formula, method, remark, Q = E_f + Em along [001] (E_f = 0 if no defect must form) [eV], Q = E_f + Em along [1-20] (E_f = 0 if no defect must form) [eV], activation energy in the easiest direction minus the bulk value [eV], "segregation-corrected activation energy difference, Qgb + E_seg − Q_bulk (easiest direction) [eV]"
grain boundary diffusion of Pt along the Σ5 (210)[001] symmetric tilt grain boundary in fcc Cu, RPBE, the same calculation in r2SCAN missed its lab check, 0.98, 1.04, -1.07, -1.28